## bare Mo(110), band of the up-and-down vibration of H bonded to three Mo (mixed with the in-plane vibration of H bonded to three Mo; one mode per cell) at the reacting site after the step NMe2* → MeN=CH2* + H* (earlier: NMe2 is adsorbed alone), 1.1 nm² cell
PBEsol results
remark: not checked against measurements; the product may have lower forms
infrared intensity (per cell, field normal to the surface): 0.7 km/mol

## SiO2(101) (α-cristobalite, 4.9 single silanols/nm²), band of the N-C stretch of CH3 bonded to N (mixed with the C-C stretch of CH3 bonded to C; one mode per cell) at the reacting site before the step O-Hf(NEtMe)(OH)2* + H2O → O-Hf(OH)3* + HNEtMe (earlier: Hf(NEtMe)4 binds at O-H and loses NEtMe as HNEtMe, then H2O replaces the grafted group's NEtMe with OH, releasing HNEtMe (twice)), supercell cross-section 1.6 nm²
rev-vdW-DF2 results
remark: not checked against measurements
infrared intensity (per cell, field normal to the surface): 86 km/mol

## otherwise H-passivated Si(001)-(2×1) surface, band of the Si-Cl stretch of Cl bonded to Si (one mode per cell) at the reacting site before the step Cl* + H* → HCl(g) (with both atoms from the first of two neighbouring top atoms that aren't dimerised (SiH-Cl and SiH-H); each site atom also has an outer H), supercell cross-section 2.4 nm²
rev-vdW-DF2 results
remark: not checked against measurements
infrared intensity (per cell, field normal to the surface): 23 km/mol

## β-Si3N4(0001) with 6.0 NH2 and 6.0 NH per nm², band of the rock of NH2 bonded to Hf and Si (mixed with the twist of NH2 bonded to Hf and Si; one mode per cell) at the reacting site after the step N-H* + HfCl4 → N-HfCl3* + HCl, 1.5 nm² cell
r²SCAN+rVV10 results
remark: not checked against measurements; the product may have lower forms
infrared intensity (per cell, field normal to the surface): 0.3 km/mol

## hydroxylated hexagonal La2O3(0001), with 10.0 OH per nm², band of the antisymmetric La-O stretch of OH bonded to three La (mixed with the bend of OH bonded to three La; one mode per cell) at the reacting site before the step O-H* + SiMe3(NMe2) → O-SiMe3* + HNMe2, 1.2 nm² cell
PBEsol results
remark: not checked against measurements; one of several forms of this termination; less sure, as it couples to atoms that were held; rough, from few k-points
infrared intensity (per cell, summed over both in-plane directions): 94 km/mol

## amorphous InGaZnO4 with 6.9 OH per nm², band of the twist of CH2 bonded to C and N (mixed with the wag of CH2 bonded to C and N; the higher in wavenumber of 2 such; one mode per cell) at the reacting site before the step O-H* + O-SiH2(NEt2)* → (O)2SiH2* + HNEt2 (earlier: SiH2(NEt2)2 binds at O-H and loses NEt2 as HNEt2), 1.2 nm² cell
r²SCAN+rVV10 results
remark: not checked against measurements; one small patch, and a learned potential made the glass
infrared intensity (per cell, field normal to the surface): 0.1 km/mol

## hydroxylated m-HfO2(-111) with 2.3 terminal and 2.3 bridging OH groups per nm², band of the bend of OH bonded to two Hf (the highest in wavenumber of 3 such; one mode per cell) at the reacting site before the step O-H* + O-HfCl3* → (O)2HfCl2* + HCl (earlier: HfCl4 binds at O-H and loses Cl as HCl), supercell cross-section 1.3 nm²
PBEsol results
remark: not checked against measurements
infrared intensity (per cell, field normal to the surface): 0.4 km/mol

## hydroxylated α-Al2O3(0001), with 15.3 bridging OH per nm², band of the bend of OH bonded to two Al (mixed with the symmetric N-C stretch of CH3 bonded to N; rock of CH3 bonded to N; the higher in wavenumber of 2 such; one mode per cell) at the reacting site after the step O-H* + SiMe2(NMe2)2 → O-SiMe2(NMe2)* + HNMe2, 1.4 nm² cell
r²SCAN+rVV10 results
remark: not checked against measurements; the product may have lower forms
infrared intensity (per cell, field normal to the surface): 5.4 km/mol